| crystal | symmetry | case | functional | result |
|---|---|---|---|---|
| hexagonal Co3Si | P6_3/mmc, No. 194 | Cu at infinite dilution | r2SCAN meta-GGA | solution energy of Cu relative to its pure element -0.09 eV; solution energy of Cu at the solubility limit -0.09 eV; lattice volume change per dissolved copper atom 3.5 Å³; solution enthalpy difference (at saturation minus from the element) 0.00 eV |
| Ti2RuSi | Fm-3m | - | r2SCAN meta-GGA | ΔEf -0.49 eV per atom |